## B₂Ni₂PdRu (space group Fmm2)
r2SCAN results
volume: 10.1 Å³ per atom

## CaScPt2Ga2 (space group P-3m1), (11-20) surface, 6.6 Å film
PET-OMAD-S (machine-learned potential) results
surface energy: 1.28 J/m²